Computed values

Task: estimate the HSE result for Li2ZnO2 in P-4m2.
Answer: mean atomic volume 9.5 Å³ per atom

Q: What does r2SCAN+D4 give for HgC₂H₆ in P2₁/c?
A: The frequency of the most intense Raman mode above 50 cm⁻¹ is 512 cm⁻¹, the dS/dΩ of the strongest Raman line with ω > 50 cm⁻¹ is 572.9 10⁻⁹ per cm and steradian, the total Raman scattering efficiency above 50 cm⁻¹ (excluding LO modes) is 2136.9 10⁻⁹ per cm and steradian, the area fraction of the most intense Raman band among all bands above 50 cm⁻¹ (excluding longitudinal modes) is 27 % and the highest zone-centre vibrational wavenumber excluding the longitudinal-optical (LO) shift is 3119 cm⁻¹.

Task: estimate the GGA-PBE result for ZnSrSiO₄ in P1.
Answer: enthalpy of formation -2.54 eV/atom

Q: What does r²SCAN give for Bi₄Pm₂O₉ in C2/m?
A: The density is 8.38 g/cm3.

Q: What does r²SCAN give for MnNaGe₂O₆ in C2/c?
A: The computed E_gap is 0.85 eV.

Q: What does r²SCAN give for rutile MnF2 in P42/mnm?
A: The largest altermagnetic band splitting is 0.20 eV, the mean altermagnetic band splitting is 0.048 eV and the E(lowest non-altermagnetic order) − E(lowest altermagnetic order) is 7.4 meV per magnetic atom.

Q: What does r²SCAN give for CuMn₃Li₂P₃ in Pmmn?
A: The enthalpy of formation is -0.58 eV/atom.

Task: estimate the r2SCAN+U+rVV10 result for NiCuBr₄ in Pmn2₁ (remark: the magnetic order is undecided).
Answer: total magnetic moment per atom 0.00 μB/atom